DFT results

When orthorhombic lead aluminum tin oxide (PbAl2SnO6) (Amm2, no. 38) is calculated with r2SCAN+rVV10, the threshold energy for strong absorption (10 per micrometer) is 2.826 eV, the optical reflectance for 589 nm light is 18.98 %, the optical constant n at 589 nm is 2.506, the k at 589 nm is 0.283, the optical constant n at 193 nm is 2.223 and the k at 193 nm is 1.026.
We ran r²SCAN on monoclinic ordered Sc2Si0.5Ge0.5Te (P2/m, no. 10) and found that its crystallographic density D_x is 4.763 g/cm³, its average nearest-neighbour interatomic distance is 2.796 Å, its a-axis length is 6.939 Å, its b-axis length is 4.007 Å, its lattice parameter c is 7.106 Å and its lattice parameter β (conventional cell) is 109.0 °.
We ran HSE06 on hexagonal intermetallic LuAu2 (P6/mmm, no. 191) (uniaxial strain ε = +1.2% along [0001]) and found that its average volume per atom is 21.2 A^3/atom.
When Fr8ZrTiTe8 (Amm2) is calculated with PET-MAD-S 1.6 (machine-learned potential), the G_VRH is 4.03 GPa, the Hill-averaged Young's modulus is 10.59 GPa, the VRH Poisson's ratio is 0.313, the aggregate compressional wave velocity V_P is 1.691 km s⁻¹, the speed of sound (shear waves, polycrystal) is 0.882 km s⁻¹ and the Debye characteristic temperature from elastic data is 78.51 K.
When orthorhombic magnesium vanadium oxide (MgV2O5) (Cmcm, no. 63) is calculated with HLE17, the maximum local spin moment is 1.132 μ_B.
When tetragonal intermetallic CrRh4CoAl2 (P4/mmm, no. 123) is calculated with PBEsol+DMFT, the maximum PM-phase persistent d-shell moment is 2.927 μ_B and the maximum instantaneous local moment of a d shell is 3.272 μ_B.
We ran r2SCAN+D3(BJ) on trigonal W3S2Se2Te2 (P3m1, no. 156) (P3m1-ordered, unlike-pair fraction 4%) and found that its ΔE_f is -0.49 eV atom⁻¹.
When hexagonal intermetallic TiPtAl (P63/mmc, no. 194) is calculated with LDA, the DOS within ~0.2 eV of E_F is 0.681 states/eV per atom.
As measured, Na2SeO4 (Fddd) has a density of 3213 kg/m³ (290 K). We ran r²SCAN on orthorhombic Na2SeO4 (Cmcm, no. 63) and found that its a-axis length is 5.886 Å, its b-axis length is 9.191 Å, its lattice parameter c is 7.061 Å, its crystallographic density D_x is 3.286 g/cm³, its average nearest-neighbour interatomic distance is 1.836 Å and its minimum distance from O to its nearest neighbors is 1.643 Å.
We ran HSE06 on monoclinic CuBSSe (Cc, no. 9) (biaxial ε_∥ = +0.8%, (100) plane) and found that its theoretical energy band gap is 2.39 eV.
We ran PBEsol on tetragonal La2PdCdSb2O2 (P-4m2, no. 115) and found that its ΔE_f is -1.81 eV atom⁻¹.
We ran SevenNet-l3i5 (machine-learned potential) on trigonal platinum silver fluoride (PtAgF6) (P-31c, no. 163) and found that its ΔE_f is -1.33 eV atom⁻¹.
When BTe (Fmm2) is calculated with rev-vdW-DF2, the threshold energy for strong absorption (10 per micrometer) is 2.780 eV, the optical reflectance for 589 nm light is 31.26 %, the optical constant n at 589 nm is 3.536, the k at 589 nm is 0.000, the optical constant n at 193 nm is 1.379 and the k at 193 nm is 2.425.
When monoclinic titanium tin platinum sulfide (TiSnPt2S8) (C2/m, no. 12) is calculated with PET-OMAD-S+D3(BJ) (machine-learned potential), the ΔE_f is -0.72 eV atom⁻¹.
Experiment gives SeO2 (P42/mbc) at ambient pressure a refractive index of 1.76 (at 589 nm). We ran r2SCAN+D3(BJ) on downeyite (SeO2) (at 3 gigapascals) and found that its threshold energy for strong absorption (10 per micrometer) is 4.322 eV, its optical reflectance for 589 nm light is 14.27 %, its optical constant n at 589 nm is 2.214, its k at 589 nm is 0.000, its optical constant n at 193 nm is 2.093 and its k at 193 nm is 1.388.
When cubic samarium iridium boride (SmIr3B) (Pm-3m, no. 221) ((001) in-plane biaxial strain of +1.5%, no out-of-plane cell relaxation) is calculated with PBEsol, the DOS within ~0.2 eV of E_F is 2.073 states/eV per atom, the spin polarisation of the electronic states near the Fermi level is 73.74 %, the maximum local spin moment is 5.143 μ_B, the ΔE vs. the undeformed cell is 10.97 meV per atom and the mean in-plane stress (negative in compression) is 7.556 GPa.
In the lab, unstrained PtS2 (P-3m1) shows a band gap of 0.95 eV. When 1T-PtS2 (P-3m1) (+3.38% shear strain between [1-100] and [0001]) is calculated with r2SCAN+D3(BJ)-ATM, the theoretical energy band gap is 0.81 eV.
When trigonal Ti3S5Te (P31m, no. 157) is calculated with rev-vdW-DF2, the C33 is 34.93 GPa, the C44 is 13.71 GPa and the VRH Poisson's ratio is 0.199.
When ZrTiPt2Si2 (R3m) is calculated with HSE06, the theoretical energy band gap is 1.83 eV.
We ran r²SCAN on monoclinic palladium silicide (Pd3Si4) (C2/m, no. 12) and found that its average volume per atom is 15.8 A^3/atom.
When cubic potassium bismuth ruthenium oxide (K2BiRuO6) (Fm-3m, no. 225) (lattice fixed to that of K2NbRuO6) is calculated with LDA, the net magnetic moment μ is 0.25 μ_B/atom.
We ran r2SCAN+D3(BJ) on dimorphite (As4S3) (Pnma) (-0.5% biaxial strain in the (001) plane) and found that its average electron effective mass is 1.00 m₀.
We ran TASK on rhombohedral CsHgN3O6 (R3, no. 146) (biaxial ε_∥ = -4.5%, (0001) plane) (remark: doubtful) and found that its hole effective mass (harmonic mean over directions) is 1.293 m₀.
When rhombohedral Zr4C3P (R-3m, no. 166) is calculated with r²SCAN, the average volume per atom is 14.4 A^3/atom.